Calculated properties

amorphous In-Ga-Zn oxide (In:Ga:Zn = 3:1:1), O atom (bonded to 2 In, 1 Ga and 1 Zn at 1.90 to 2.30 Å), defect-free, quenched sample 5
functional: r2SCAN meta-GGA
remark: such values missed their lab check; a learned potential made the glass; the sign means little, as η is near 1
¹⁷O quadrupolar coupling constant C_Q: -2.29 MHz
electric field gradient asymmetry parameter: 0.91

4H-SiC (P63mc), Mg on Si's site next to interstitial O, 4H polytype, charge -1, spin 1/2, on the quasi-cubic site of Si, about Cs symmetry, nucleus: O with 1 C at 1.35 Å, 1 Si at 1.63 Å and 1 Mg at 1.94 Å, part of the defect, 1.35 Å from the atom with the most spin
functional: r2SCAN on HSE06 geometries
¹⁷O quadrupole coupling constant: -7.78 MHz
Voronoi atomic spin population ρ: 0.092 electrons

Si, complex of a bismuth substitutional and a bismuth substitutional, total spin moment of 1 μB in the +1 charge state and 0 μB in the 0 charge state
functional: HISS + one-dimensional multiphonon theory with HSE06 coupling
remark: one charge is never the lowest (negative U); it has rearranged away from the named sites; the pair isn't bound at some charges; one vibration describes it poorly; from an extrapolated curve; near or past the s-wave limit, so it only shows fast capture; such values missed their lab check badly, and real capture can be far faster
electron capture cross-section σn at 300 K via direct multiphonon emission, defect charge q = +1 before capture: 3.8e-12 cm²

amorphous In-Ga-Zn oxide (In:Ga:Zn = 1:3:6), O atom (bonded to 1 Ga and 3 Zn at 1.85 to 2.08 Å), defect-free, quenched sample 5
functional: r2SCAN meta-GGA
remark: such values missed their lab check; a learned potential made the glass
¹⁷O quadrupolar coupling constant C_Q: -3.45 MHz
electric field gradient asymmetry parameter: 0.35

a-In-Ga-O (cation ratio In:Ga = 1:1), hydroxyl's O at interstitial H (charge +1)
functional: LAK with a full core hole on r2SCAN geometries
remark: such values missed their lab check; a learned potential made the glass; some sites include a lasting rearrangement of the glass
shift of the O K-edge absorption centroid relative to the same atom without the defect, mean over the 5 sites bonded to 3 In: 1.03 eV
site-averaged oxygen K-edge X-ray absorption centroid shift (9 sites bonded to 1 indium and 1 gallium atoms, each referenced to the same atom without the defect): 1.13 eV

neutral complex [Hf(C3H6NO3)(OH)3(H2O)] in water, distorted octahedral, singlet, ligand bound by 1 alcohol O and 1 carboxyl O, protonated at amine N; ligand, in any protonation state: L-serinate
functional: B3LYP-D4/C-PCM with no outer waters
bond length from Hf to the ligand's alcohol O: 2.047 angstrom
d(Hf–O_carboxyl): 2.236 angstrom
shortest Hf–OH bond length: 2.028 angstrom
maximum Hf–O bond length to a hydroxide ligand: 2.038 angstrom
Hf–OH2 bond length: 2.431 angstrom

gas-phase ligand exchange between AlH2(CH3) and SiH4 to form AlH3 and SiH3CH3
functional: CCSD(T)//ωB97X-D3(BJ)
remark: not checked against measurements
enthalpy change from reactants to products at 298 K: 3.9 kJ mol⁻¹

clean Ir(111), band of the antisymmetric N-C stretch of CH3 bonded to N (the highest in wavenumber of 3 such; one mode per cell) at the reacting site after the step Ti(NMe2)4 → Ti(NMe2)3* + NMe2*, supercell cross-section 1.0 nm²
functional: r2SCAN+rVV10
remark: not checked against measurements; the product may have lower forms
infrared intensity per cell for polarization perpendicular to the surface: 1.9 km/mol

gaseous Sn(hmds)2, name: bis(bis(trimethylsilyl)amido)tin
functional: binary-encounter-Bethe (BEB) theory on G0W0 levels//ωB97X-D3(BJ)
remark: not checked against measurements
electron energy at the peak of the ionisation cross section: 68 eV

reaction Rh(C2H4)2(Cp)* → Rh(cyclo[CCHCHCHCH])(C2H4)2* + H* on Rh(211) precovered with 1.7 (Cp) per nm², cell cross-section 1.78 nm^2
functional: harmonic transition-state theory on optB88-vdW//rev-vdW-DF2
remark: the same calculation in rev-vdW-DF2 missed its lab check on clean surfaces' barriers; the layer rearranges into a higher form than its reference, and a lower one may exist; the search may have missed a lower arrangement of the layer; may be too fast, as any rise to the separated fragments isn't counted
base-10 logarithm of the reaction probability per incident gas molecule at 300 °C, if not blocked by the layer: 0.0

a free-standing (101) film of 6 cation layers cut from anatase (I41/amd) TiO2, 2×1 cell, bare, doped with 1 Ge for Ti per 39 Å² cell, dopants in the outermost cation layer
functional: r2SCAN+rVV10
remark: not checked against measurements; the k-mesh can miss a band edge
ionization energy of the surface near the dopants: 7.81 eV
ionisation energy of the far face: 7.71 eV
electron affinity (E_vac − EC), near-dopant face: 5.18 eV
EEA at the face opposite the dopant side: 5.08 eV
theoretical band gap (counting any surface states): 2.63 eV

a-InGaZnO4 with 6.9 surface OH sites per nm², band of the O-H stretch of OH bonded to Hf and In (one mode per cell) at the reacting site after the step O-HfCl3* + H2O → O-HfCl2(OH)* + HCl (earlier: HfCl4 binds at O-H and loses Cl as HCl), supercell cross-section 1.2 nm²
functional: DFT (PBEsol)
remark: one small patch, and a learned potential made the glass; other bonds also changed, which the equation doesn't show; the product may have lower forms
⟨d⟩ of the stretching bonds: 0.977 angstrom